First-principles data

[r2SCAN] Ir2B in P21/m: net magnetic moment = 0.00 μB per atom
[r2SCAN+rVV10] Al2O5Sn in P2_1/c: net magnetic moment = 0.00 μB per atom
[PBEsol] CoIn3Pd2 in P-3m1 (remark: the magnetic order is undecided): net magnetic moment = 0.00 μB per atom
[r2SCAN+U] Na4FeOsW2O12 in P-1: net magnetic moment = 0.00 μB per atom
[r2SCAN+U] Ca4O7V3 in R-3: net magnetic moment = 0.00 μB per atom
[r2SCAN] CrS6Ti2V2 in R-3: net magnetic moment = 0.55 μB per atom
[r2SCAN] CuAlS2 in P-4m2: net magnetic moment = 0.00 μB per atom
[HSEsol] K2ZnSb2Te5 in Pnma: net magnetic moment = 0.00 μB per atom
[r2SCAN] rock-salt BaSe in Fm-3m: net magnetic moment = 0.00 μB per atom
[r2SCAN] N2NiZr in Cmcm (remark: the magnetic order is undecided): net magnetic moment = 0.03 μB per atom
[r2SCAN] Y3AlN4 in Cmcm: net magnetic moment = 0.00 μB per atom
[r2SCAN+U] Ni2O7Sr4 in C2/m (remark: the magnetic order is undecided): net magnetic moment = 0.15 μB per atom
[r2SCAN+rVV10] PtWSe3 in P312: net magnetic moment = 0.00 μB per atom
[r2SCAN+U+rVV10] Co3O5Te in I4/mmm (remark: the magnetic order is undecided): net magnetic moment = 0.00 μB per atom
[r2SCAN] Cu5AlSi in C2/m: net magnetic moment = 0.00 μB per atom
[HSE06] Mn2TiO6 in P42/mnm: net magnetic moment = 0.00 μB per atom
[r2SCAN+U] CoLa2O6Sr in P2_1 (remark: the magnetic order is undecided): net magnetic moment = 0.00 μB per atom
[r2SCAN+rVV10] Be2MgTe5Zn2 in I-42d: net magnetic moment = 0.00 μB per atom
[r2SCAN+U] Sr2YGaO5 in Cc: net magnetic moment = 0.00 μB per atom
[r2SCAN+rVV10] AlO5W in P-1 (remark: the magnetic order is undecided): net magnetic moment = 0.07 μB per atom
[r2SCAN] As4Ba2Nb2Sr in P2_1/c: net magnetic moment = 0.00 μB per atom
[r2SCAN+U+rVV10] Br8Fe7O18Sb10 in P-1 (remark: the magnetic order is undecided): net magnetic moment = 0.28 μB per atom
[r2SCAN+rVV10] AgAu4Zn4Ga in P4/m: net magnetic moment = 0.00 μB per atom
[r2SCAN] CrH6K2Li in P-3m1: net magnetic moment = 0.00 μB per atom